{"formula": "(H3O)4HfWF12", "sg": "C2/m", "xc": "HSE06", "calculated band-gap energy [eV]": 2.34}
{"formula": "Mg4VO5", "sg": "R-3m", "xc": "r2SCAN", "magnetic moment per atom [μ_B/atom]": 0.00}
{"formula": "Hf1 Tc1 V1", "sg": "Imma", "case": "(301)-oriented surface", "xc": "r2SCAN", "vacuum work function [eV]": 3.73}
{"formula": "Cd1 Mg2 Te3", "sg": "Cc", "case": "V_Cd (q = 0) center, Cd-rich limit", "xc": "r²SCAN+rVV10", "formation energy E_f [eV]": 3.41}
{"formula": "Ba6 Nb5 S17", "sg": "P1", "xc": "r2SCAN", "flatness of the minimum-surface-energy crystal shape": 1.09, "largest {hkl} Wulff area fraction [%]": 19}
{"formula": "Zr2TiN2", "sg": "C2/m", "case": "(201) surface", "xc": "r²SCAN+rVV10", "vacuum work function [eV]": 2.88}
{"formula": "Pb15TaTe24", "sg": "P1", "xc": "r²SCANh", "calculated band-gap energy [eV]": 0.90}
{"formula": "Ca7 Mg1 Nb16 O32", "sg": "Cm", "xc": "r²SCANh", "magnetic moment per atom [μ_B/atom]": 0.00}
{"formula": "As1 Ce1 Cu1 H1", "sg": "P3̄m1", "xc": "r2SCAN", "crystal density [g cm⁻³]": 7.11, "cohesive energy [eV atom⁻¹]": 4.20}
{"formula": "Ca3 Pt2 Si2", "sg": "Pbcm", "xc": "r2SCAN", "incompressibility [GPa]": 79}
{"formula": "Bi1 O4 Sc1", "sg": "P2/c", "case": "(100)-oriented surface", "xc": "r2SCAN", "E_surf [J m⁻²]": 1.08}
{"formula": "PdAu6", "sg": "R-3m", "case": "(11-23) surface", "xc": "PBEsol", "E_surf [J m⁻²]": 1.29}